formula  space group  case  theory  remark  result
trigonal CsLiTeCl6  P312, #149  -  DFT (PBEsol)  -  mean atomic volume 32.5 Å³/atom
CdSnO3  R3c  -  DFT (PBEsol)  -  E_f -1.50 eV per atom
trigonal Sc6PtBi2  P31m, #157  neutral missing Bi atom, 27-atom cell  DFT (r2SCAN)  -  average DOS within approximately ±0.4 eV of the Fermi level 1.123 states/eV per atom
BaMnWO6  P312  (11-20) surface, 7.6 Å film  DFT (r2SCAN)  -  E_vac − E_CBM 4.75 eV
tetragonal CsPb2F5  I4/mmm, #139  -  r2SCAN+rVV10  -  E_f -2.68 eV per atom
tetragonal La4CuZn(110) slab  P4/mmm, #123  10.5 Å film  DFT (r2SCAN)  -  mean distance to the closest neighbouring atom 3.074 angstrom; slab thickness d between the centres of the outermost atoms 8.008 angstrom; minimum nearest-neighbour distance 2.964 angstrom
Ba3SnCl2  -  (010)-oriented film, about 10 Å thick (on the ordered crystal's own axes)  DFT (PBEsol)  -  average DOS within approximately ±0.2 eV of the Fermi level 0.374 states/eV per atom
fluorite PuO2  -  neutral Li interstitial defect, 24-atom cell  DFT (r2SCAN)  doubtful: the cells may be in different spin or electronic states, so their differences needn't come from the stated change  average DOS within approximately ±0.4 eV of the Fermi level 0.443 states/eV per atom
PbTi2O5  Pmmn  (100) surface, 5.6 Å film  HSE12s  -  calculated direct gap Eg,dir 4.174 eV
L12 TaCo3  Pm-3m, #221  Ru on the Ta site, 1 in 8  hybrid DFT (HSE06)  -  substitution energy 3.87 eV
Fe2PdPt5  I4/mmm  -  DFT-LDA  not the ground state  uniaxial magnetocrystalline anisotropy constant Ku (positive for easy axis) 5.204 MJ/m³; orbital contribution to the magnetic moment of the most magnetic element 0.082 μB; alloy formation enthalpy from the Pm-3m parent compounds FePd3 and FePt3 -8.395 meV per atom; Poisson's ratio (Voigt–Reuss–Hill average) 0.330; longitudinal sound speed in the polycrystalline material 4.754 km/s; vt (polycrystal) 2.394 km/s
tetragonal ScPt2Ag  I4/mmm, #139  neutral Ag on the Pt site, 32-atom cell  OFR2  -  average DOS within approximately ±0.4 eV of the Fermi level 0.341 states/eV per atom
monoclinic Ti2Nb3MoSi2  C2, #5  -  PET-MAD-S 1.6 (machine-learned potential)  -  E_f -0.47 eV per atom
Na4H4Cl5F3  Cm  -  DFT (PBEsol)  -  E_f -1.60 eV per atom
monoclinic Y4Co2In3Ga  Cm, #8  -  PET-OMat-S (machine-learned potential)  -  bulk elastic modulus 62 GPa
Zr2ZnC  -  (001)-oriented film, about 9 Å thick (on the ordered crystal's own axes)  DFT (PBEsol)  -  a 3.281 angstrom; cell parameter along the b axis 17.10 angstrom; mean distance to the closest neighbouring atom 2.340 angstrom; separation of the outermost nuclei along the surface normal 6.893 angstrom